Calculated properties

SCAN+rVV10 run on Zr2VSi2 (P4/mbm) (remark: doubtful: it includes the strain energy of another functional's geometry) finished: energy of formation = -0.8 eV per atom